First-principles data

At the r²SCAN+rVV10 level, an a-HfO₂ surface prepared with 6.7 OH per nm² and then dosed to an uptake of 3.3 HF per nm² (1.20 nm² cell) (remark: a rebuilt layer, which a real surface needn't reach; one patch of a glass that a learned potential made) shows a shift of the vacuum level from the unmodified surface (against the potential deep in the slab) of 0.48 eV.